First-principles data

| Compound | Space group | Case | Theory | Electron band mass [m_0] |
|---|---|---|---|---|
| GeO8SiSnZr | Pm, monoclinic | 1/1 SL | revPBE | 0.37 |